First-principles data

r2SCAN meta-GGA predicts that GeC2O6 [C222] has an electron band mass of 0.69 m₀.
vdW-DF-cx predicts that KTlAl₂F₈ [Cmmm, #65] has an electron band mass of 0.73 m₀.
WC gives Tl₂ClI [Amm2, #38] an electron band mass of 0.32 m₀.
DFT (PBE) predicts that HgMg₄Te₅ [I4̄, #82] has an electron band mass of 0.16 m₀.
r2SCAN+D3(BJ) gives Al₂TeSe [P6̄m2, #187] an electron band mass of 0.56 m₀.
DFT (PBEsol) predicts that GaAl3N4 [Cm] (-1.5% biaxial strain in the (001) plane, other dimensions held) has an electron band mass of 0.28 m₀.
DFT (PBE) gives SnSi₃O₈ [Immm, #71] an electron band mass of 0.34 m₀.
DFT (PBEsol) gives Al₂TaVO₈ [P2, #3] an electron band mass of 2.86 m₀.
DFT-LDA gives MgGeO₂ [P4mm, #99] an electron band mass of 0.78 m₀.
DFT-LDA predicts that a free-standing 2D crystal of Ga₄TeSeS₂ (+1% biaxial strain in its plane) has an electron band mass of 0.18 m₀.
vdW-DF predicts that Pb2ZrTiO6 [Pmm2] (remark: doubtful) has an electron band mass of 1.18 m₀.
DFT (PBEsol) gives Pb₃ZnSnS₅ [I4mm, #107] (remark: doubtful: the gap is so narrow that the bands may be inverted) an electron band mass of 0.29 m₀.